DFT results

According to r2SCAN+D3(BJ), Ag₅In₄Sn (Cm, #8) (-2% biaxial strain parallel to (010)) has a theoretical band gap of 0.00 eV.
According to PBE, CaCeO₇Zr₂ (Imma, #74) (+3% (100) biaxial strain, out-of-plane dimension fixed) has a mean distance to the nearest neighbour of 2.176 Å, a shortest distance from Ce to its first shell of neighbours of 2.278 Å and a longest distance from Ce to its first shell of neighbours of 2.678 Å.
At the r2SCAN level, TiVGe4 (F222) (-1.6% biaxial strain in the (001) plane) shows a density of states within about 0.2 eV of the Fermi level of 0.364 states/eV per atom.
At the GFN1-xTB (tight binding) level, As₄Ga₅P (R3m, #160) (+0.5% biaxial strain parallel to (0001)) shows an energy relative to the unstrained cell of 0.437 meV/atom and a mean in-plane stress, positive in tension of 0.600 GPa.